rev-vdW-DF2 run on Mo((CH3)3CNH2)((CH3)3CN)N adsorbed on Mo/N-terminated β-Mo2N(001) finished: net Bader charge on the adsorbate = -0.75 e, work function change on adsorption (one adsorbate per 1.62 nm²) = -1.01 eV, highest harmonic wavenumber of the adsorbate = 3336 cm-1
rev-vdW-DF2 run on Rh(211) with adsorbed RhO(CH2CHCH2) finished: net Bader charge on the adsorbate = -0.70 e, work function change on adsorption (one adsorbate per 1.07 nm²) = -0.40 eV, highest harmonic wavenumber of the adsorbate = 3057 cm-1
r²SCAN+rVV10 run on EtSH adsorbed on hydroxylated monoclinic HfO2(001), with 7.6 bridging OH per nm², associative (non-dissociative) adsorption at 0.95 nm⁻² finished: net Bader charge on the adsorbate = 0.07 e, vacuum level shift on adsorption = -0.66 eV
rev-vdW-DF2 run on cyclo[C(CH2CH3)CH2CH2CH2CH2CH2] surface species on molybdenum (111) finished: net Bader charge on the adsorbate = -0.46 e, work function change on adsorption (one adsorbate per 1.2 nm²) = -0.60 eV, highest harmonic wavenumber of the adsorbate = 3002 cm-1
rev-vdW-DF2 run on AlHBr adsorbed on W(110) (remark: some starts fell apart, so it may be short-lived) finished: net Bader charge on the adsorbate = 0.13 e, work function change on adsorption (one adsorbate per 1.14 nm²) = 0.34 eV, highest harmonic wavenumber of the adsorbate = 1565 cm-1
rev-vdW-DF2 run on HCO on Al-terminated RuAl(100) finished: net Bader charge on the adsorbate = -2.30 e, work function change on adsorption (one adsorbate per 1.07 nm²) = 0.35 eV, highest harmonic wavenumber of the adsorbate = 2943 cm-1
rev-vdW-DF2 run on CHNC adsorbed on Ru(10-11) finished: net Bader charge on the adsorbate = -0.92 e, work function change on adsorption (one adsorbate per 0.93 nm²) = -0.20 eV, highest harmonic wavenumber of the adsorbate = 3012 cm-1
r²SCAN+rVV10 run on CoCp(CO)2 adsorbed on Ir(111), with a quarter layer of O in fcc hollows (2×2), associative (non-dissociative) adsorption at 0.98 nm⁻² (remark: partly dissociated, with a bond stretched by over 18%; at best metastable, as a reacted form is lower in r2SCAN+rVV10; a bond of the surface opens) finished: net Bader charge on the adsorbate = 0.83 e, work function change on adsorption = -0.61 eV
r²SCAN+rVV10 run on HNEt2 adsorbed on Si(100)-(2×1), with one OH and one H on each dimer, and every OH on the same side of the row, associative (non-dissociative) adsorption at 0.85 nm⁻² finished: net Bader charge on the adsorbate = 0.08 e, vacuum level shift on adsorption = -0.44 eV
rev-vdW-DF2 run on Ni(111) with adsorbed CH3N(C)CH2C(CH)O finished: net Bader charge on the adsorbate = -0.94 e, work function change on adsorption (one adsorbate per 0.85 nm²) = -1.21 eV, highest harmonic wavenumber of the adsorbate = 3044 cm-1
rev-vdW-DF2 run on Al/Co-terminated CoAl(110) with adsorbed SiN finished: net Bader charge on the adsorbate = -1.10 e, work function change on adsorption (one adsorbate per 0.91 nm²) = -0.04 eV, highest harmonic wavenumber of the adsorbate = 980 cm-1
r²SCAN+rVV10 run on trimethyl gallium adsorbed on the bare (10-10) facet of GaN, associative (non-dissociative) adsorption at 1.01 nm⁻² (remark: at best metastable, as a reacted form is lower in r2SCAN+rVV10) finished: net Bader charge on the adsorbate = -0.09 e, vacuum level shift on adsorption = 0.15 eV